Computed values

ZrHf5C3N3 [No. 156], neutral V_{Hf} defect (site 1 of 5), calculated in a cell of 36 atoms by r2SCAN+SOC -> electronic DOS in a window of about ±0.4 eV centered on the Fermi energy 0.190 states/eV per atom
PtK4P2 [No. 166], Ba_{K} defect (6-fold site), site fraction 1/16 by PBEsol (remark: doubtful: a missing or small moment may come from starting with too little spin, or none) -> electronic DOS in a window of about ±0.4 eV centered on the Fermi energy 0.640 states/eV per atom